DFT results

Ba2Ca4SeTe5 in C2/m by r²SCAN => energy of formation -1.99 eV/atom
orthorhombic B1 C1 Ni2 in Amm2, 3/3 superlattice by r²SCAN => energy of formation 0.19 eV/atom
rhombohedral P1 Sb1 Zn1 in R3m by GGA-PBEsol => energy of formation 0.14 eV/atom
tetragonal Au1 Hf1 Ni1 Si2 in I4̄m2 by vdW-DF (remark: doubtful: it includes the strain energy of another functional's geometry) => energy of formation -0.21 eV/atom